{"formula": "Be2Zn4Se2Te3S", "sg": "Cm", "xc": "r2SCAN+SOC", "remark": "doubtful: it includes the strain energy of another functional's geometry", "mixing enthalpy with respect to P3m1 BeZn₂SeTe₂ and P3m1 BeZn₂SeS₂ [meV/atom]": 6.074}